Calculated properties

1. ordered LaTa0.5Nb1.5Au2 (space group C222): r2SCAN lowest optical phonon at the zone centre (negative if imaginary) -68.95 cm⁻¹
2. AgScSO5 (space group C2/c): MACE-MPA-0 (machine-learned potential) lowest optical phonon at the zone centre (negative if imaginary) -55.43 cm⁻¹
3. LaCuS2 (space group Pmma): MACE-MPA-0 (machine-learned potential) lowest optical phonon at the zone centre (negative if imaginary) -41.74 cm⁻¹
4. Rb2MoO2S2 (space group C2/c): r2SCAN lowest optical phonon at the zone centre (negative if imaginary) 32.68 cm⁻¹
5. Nb3WMo4 (space group P4/mmm): PBEsol lowest optical phonon at the zone centre (negative if imaginary) 64.76 cm⁻¹, resistivity from phonons at 300 K (in the basal plane) 4.333 μΩ cm, resistivity from phonons at 300 K (along c) 5.849 μΩ cm, electron-phonon coupling constant λ 0.257, electrons' mean free path at 300 K 16.50 nm
6. Ti2V3C4 (space group C2/m): r2SCAN lowest optical phonon at the zone centre (negative if imaginary) 214.7 cm⁻¹
7. In3Al3NP5 (space group P3m1), +0.5% uniaxial strain along [1-100]: PBEsol lowest optical phonon at the zone centre (negative if imaginary) 36.90 cm⁻¹
8. plumbous fluoride (space group P42/mnm): PBEsol lowest optical phonon at the zone centre (negative if imaginary) 33.01 cm⁻¹
9. zinc blende magnesium selenide, +2.25% biaxial strain in the (111) plane, other dimensions held: HSE06 lowest optical phonon at the zone centre (negative if imaginary) 252.2 cm⁻¹
10. TiRh2 (space group Cmmm): r2SCAN lowest optical phonon at the zone centre (negative if imaginary) 96.93 cm⁻¹
11. Mg3SnS4 (space group P4/mmm): PET-OMAD-S (machine-learned potential) lowest optical phonon at the zone centre (negative if imaginary) 63.35 cm⁻¹
12. ordered BeCdSe0.5Te1.5 (space group Fmm2): PET-OMAD-S (machine-learned potential) lowest optical phonon at the zone centre (negative if imaginary) 60.22 cm⁻¹, mean lattice thermal conductivity at 300 K 7.195 W/(m K), mean lattice thermal conductivity at 300 K with a single isotope of each element 7.442 W/(m K)
13. ordered CaCu2Te1.5Se0.5 (space group Cm): r2SCAN lowest optical phonon at the zone centre (negative if imaginary) 37.54 cm⁻¹
14. Ba2PdAuP2 (space group P-6m2), at 4 GPa: rev-vdW-DF2 lowest optical phonon at the zone centre (negative if imaginary) 70.73 cm⁻¹
15. ordered Cd0.75Zn0.25Se0.625Te0.375 (space group P3m1): PBEsol lowest optical phonon at the zone centre (negative if imaginary) 15.93 cm⁻¹
16. ordered SrAuAs0.75P0.25 (space group Imm2), -1.5% biaxial strain in the (001) plane, other dimensions held: HSE06 lowest optical phonon at the zone centre (negative if imaginary) 25.41 cm⁻¹
17. zirconium(IV) telluride (space group R-3m), at 3 GPa: LDA lowest optical phonon at the zone centre (negative if imaginary) 104.3 cm⁻¹
18. ordered GaAs0.8Sb0.2 (space group I-4m2): PBEsol lowest optical phonon at the zone centre (negative if imaginary) 48.21 cm⁻¹
19. Ti4ZnCoN2 (space group Amm2), +2.4% biaxial strain in the (010) plane, other dimensions held: PET-OMat-S (machine-learned potential) lowest optical phonon at the zone centre (negative if imaginary) -35.85 cm⁻¹
20. Hf2PtS5Se (space group P3m1), +2% uniaxial strain along [1-100]: r2SCAN+D3(BJ) lowest optical phonon at the zone centre (negative if imaginary) 20.71 cm⁻¹
21. AgGa2Ge (space group P4/mmm): PET-OMAD-S (machine-learned potential) lowest optical phonon at the zone centre (negative if imaginary) 17.84 cm⁻¹
22. PbH4 (space group C2/c), at 8 GPa: r2SCAN+rVV10 lowest optical phonon at the zone centre (negative if imaginary) 42.12 cm⁻¹
23. chalcopyrite magnesium silicon diphosphide (space group I-42d), on the lattice of CdSiP2: PET-OMAD-S (machine-learned potential) lowest optical phonon at the zone centre (negative if imaginary) 110.3 cm⁻¹
24. Ba3Mg2As4 (space group C2/m), at 1.5 GPa: r2SCAN lowest optical phonon at the zone centre (negative if imaginary) 58.31 cm⁻¹